Simulation summary

We ran PBE0-D3(BJ)/SMD//B3LYP-D4 with no outer waters on the aqueous conversion of [Co(C2H7O7P2)(H2O)4]²⁺ (octahedral, singlet, ligand bound by 2 phosphoryl O, protonated at alcohol O and phosphoryl O ×3) to [Co(C2H7O7P2)(H2O)5]²⁺ (octahedral, quintet, ligand bound by 1 phosphoryl O, protonated at phosphoryl O ×4) (balanced by liquid water; ligand, in any protonation state: 1-hydroxyethane-1,1-diphosphonate) (remark: not checked against measurements) and found that its standard Gibbs energy change at 25 °C is -0.8 kJ/mol. When gaseous PBr2 (name: phosphorus dibromide) is calculated with binary-encounter-Bethe (BEB) theory on G0W0 levels//ωB97X-D3(BJ) (remark: not checked against measurements), the total cross section for ionization by electron impact at 70 eV is 12.2 Å², the total cross section for ionization by electron impact at 100 eV is 11.3 Å², the total cross section for ionization by electron impact at 200 eV is 8.31 Å², the total cross section for ionization by electron impact at 500 eV is 4.60 Å² and the total cross section for ionization by electron impact at 1000 eV is 2.72 Å². When dissolved Pt in ZrSi2 in Cmcm (chemical-potential range limited by precipitation of the pure elements or by vacancies forming spontaneously, without other compounds as competing phases) is calculated with r²SCAN (remark: this method missed its lab check), the equilibrium Ea for Si-vacancy-assisted diffusion from the ground-state site, Zr-rich is 1.94 eV and the activation energy for Si-vacancy-mediated diffusion at equilibrium under Si-rich conditions, referenced to the most stable site is 2.73 eV. When the band of the antisymmetric deformation of CH3 bonded to C (mixed with the antisymmetric deformation of CH3 bonded to N; scissor of CH2 bonded to C and N; 7 modes per cell) at the reacting site after the step N-H* + Hf(NEtMe)4 → N-Hf(NEtMe)3* + HNEtMe on Si(100)-2×1 saturated with one NH2 and one H per dimer (NH2 groups aligned on one side of the row) (cell area 1.2 nm²) is calculated with GGA-PBEsol (remark: not checked against measurements; the product may have lower forms), the integrated IR absorption intensity per cell, polarised along the surface normal is 9.8 km/mol. We ran rev-vdW-DF2 on the band of the antisymmetric deformation of CH3 bonded to Hf (2 modes per cell) at the reacting site after the step O-H* + HfCp2Me2 → O-Hf(C5H5)2Me* + CH4 on OH-terminated α-cristobalite SiO2(101) with 4.9 single Si-OH groups per nm² (cell area 1.6 nm²) (remark: not checked against measurements; the product may have lower forms) and found that its integrated IR absorption intensity per cell, polarised along the surface normal is 2.6 km/mol. We ran r2SCAN+rVV10 on the antipolar Pbca phase of Hf0.5Zr0.5O2 with Sc substituted on 12.5% of the cation sites and 3.12% of the O sites vacant for charge compensation (epitaxially strained to the (111) plane of the polar phase at 0% biaxial strain, in its own lowest-energy orientation, single Hf14Zr14Sc4O62 SQS) and found that its effective coordination number of oxygen is 3.4 and its mean bond distance of O to its bonded neighbours is 2.134 Å. When an O atom (bonded to 3 In; 3.89 Å from the defect) at interstitial H (charge -1; as a hydroxyl; nearest metals In at 2.8 Å, In at 2.8 Å, In at 3.0 Å, In at 3.0 Å and In at 3.2 Å) in In-Ga-O in the amorphous phase (In:Ga at. ratio 2:1) is calculated with r²SCAN (remark: such values missed their lab check; a learned potential made the glass; metals trap two of the electrons, and in HSE06 such forms are almost never as stable as charge +1; includes a lasting rearrangement of the glass), the NQCC C_Q for ¹⁷O is 5.24 MHz and the electric-field-gradient (EFG) asymmetry η is 0.60. When missing Al atom near the interface of an Al2O3 film on Al0.25Ga0.75N(0001) (interface 2: N-polar Al0.25Ga0.75N(000-1) against Al2O3, site 4.1 Å into Al0.25Ga0.75N with 4 N neighbours) is calculated with HISS (remark: one site in one model; shallow levels aren't counted; the defect moves or rebonds away from this site; a broken-symmetry spin state), the stable charge state at the VBM of Al0.25Ga0.75N is 4 e and the lowest-energy charge state with the Fermi level at the Al0.25Ga0.75N CBM is -3 e. We ran r²SCAN on interstitial Li at the threading edge (a-type) dislocation in GaN in P63mc (Burgers vector 1/3⟨11-20⟩, line along [0001], glide plane (1-100), core structure: 8 ring, one defect per 10.4 Å of line) (remark: this method missed its lab check in Si; the clean core has a lower form, which was corrected for; the core shifts or is rebuilt, so it depends on the defects' spacing) and found that its defect–dislocation interaction energy at defect charge q = +1, with attraction counted as positive is 2.19 eV. When the reaction Co(iPr-dad)2* → Co(CH3CH(CH3)NCHCNCH(CH3)CH3)(iPr-dad)* + H* on Si-terminated CoSi2(111) precovered with 2.0 N(CH3)2 per nm² (1.49 nm² cell, iPr-dad: 1,4-diisopropyl-1,4-diazabutadiene) is calculated with harmonic transition-state theory on RPBE//rev-vdW-DF2 (remark: the barrier may be too high, as the path starts above the reactants' lowest state; may be too fast, as any rise to the separated fragments isn't counted; the reactant is unbound in this method, so this means little), the log10(kf/s⁻¹) at 200 °C is -1.8, the log10(kf/s⁻¹) at 300 °C is 0.6 and the log10(kf/s⁻¹) at 400 °C is 2.3. When the band of the antisymmetric Si-N stretch of NH bonded to two Si (one mode per cell) at the reacting site before the step N-H* + Hf(NMe2)4 → N-Hf(NMe2)3* + HNMe2 on β-Si3N4(0001) (NH2: 6.0 nm⁻², NH: 6.0 nm⁻²) (cell area 1.5 nm²) is calculated with GGA-PBEsol (remark: not checked against measurements; less sure, as it couples to atoms that were held), the integrated IR absorption intensity per cell, polarised along the surface normal is 2.7 km/mol. We ran r²SCAN on NbN in Fm-3m ([111] compression with full transverse and shear relaxation) (remark: in r2SCAN the structure is unstable, or nearly so, even before it's strained) and found that its volumetric strain (expansion positive) under 0.8% compressive strain is -0.2 %, its volumetric strain (expansion positive) under 2% compressive strain is -0.4 %, its volumetric strain (expansion positive) under 4% compressive strain is -1.0 %, its volumetric strain (expansion positive) under 6% compressive strain is -1.6 %, its volumetric strain (expansion positive) under 8% compressive strain is -2.1 % and its volumetric strain (expansion positive) under 10% compressive strain is -2.7 %.